Calculated properties

| formula | space group | system | functional | remark | result |
|---|---|---|---|---|---|
| tetragonal Rh3Pt5 | I4/mmm | Pt-site Zn (Zn_Pt) (next to 8 Pt and 4 Rh), 20% Zn | WC | - | DOS within ~0.4 eV of E_F 1.097 states/eV per atom |
| cubic Ta2CrFe | Fm-3m | neutral vacancy on the Ta sublattice (V_Ta), 32-atom cell | optB86b-vdW | - | DOS within ~0.4 eV of E_F 0.862 states/eV per atom; largest atomic spin magnetic moment 0.001 μB |
| TiNb | P4/nmm | (110) surface, 9.2 Å film | r2SCAN | - | DOS within ~0.2 eV of E_F 1.559 states/eV per atom |
| orthorhombic CaLaFe2O6 | Pmn21 | - | PBEsol | - | DOS within ~0.4 eV of E_F 0.429 states/eV per atom; spin polarization P close to the Fermi level -57.34 %; largest atomic spin magnetic moment 2.681 μB |
| NiAs-type CoSb | - | - | PBEsol | - | DOS within ~0.4 eV of E_F 0.727 states/eV per atom |
| AgAuS2 | P-1 | Zn substituting for Ag, 1 in 9 | r2SCAN | - | substitution energy -0.51 eV |
| NbV2 | P63/mmc | Mo substituting for V (6-fold site), 4.17% Mo | HSE06 | - | DOS within ~0.4 eV of E_F 0.624 states/eV per atom |
| MnO2 | Fd-3m | (001) surface, 6.0 Å film | r2SCAN | not the ground state | ionization potential 6.24 eV |
| MgCN2 | - | (11-20) film, about 8 Å thick | HISS+SOC | - | calculated electronic band gap 5.07 eV |
| orthorhombic ordered Ta0.5Nb0.5Au | Cmm2 | (010) slab, 4.2 Å film | r2SCAN | - | workfunction 4.53 eV |
| trigonal Zr3CoPtNiAl3 | P3 | neutral Co interstitial (Co_i), 27-atom cell | optB88-vdW | doubtful: the average over energy may be far from the value at the Fermi level itself, and can even change the other way | DOS within ~0.4 eV of E_F 0.573 states/eV per atom |
| triclinic TaW | P-1 | Ta-site Mo (Mo_Ta) (site 3 of 4), 1 in 16 | r2SCAN | - | a-axis length 5.362 Å; b-axis lattice constant 5.571 Å; unit-cell parameter c 9.507 Å; mean dopant–neighbour distance over the 14 closest atoms 2.976 Å; lattice volume change on a per-atom basis -0.452 % |
| TaAlB | Cmcm | (001) surface, 6.2 Å film | HISS | - | calculated electronic band gap 0.00 eV |
| trigonal KLiPdCl6 | P312 | Cl-site Br (Br_Cl), 1 in 36 | vdW-DF3-opt2 | doubtful: it includes the strain energy of another functional's geometry | substitution energy 0.22 eV |
| orthorhombic Ag2In3Sn3 | C222 | - | AM05 | - | DOS within ~0.4 eV of E_F 0.394 states/eV per atom |
| monoclinic Rb2Ti6O13 | C2/m | - | r²SCAN+D3(BJ) | - | calculated largest spacing between adjacent energy levels near the Fermi level 3.177 eV; calculated HOMO-LUMO gap 3.177 eV |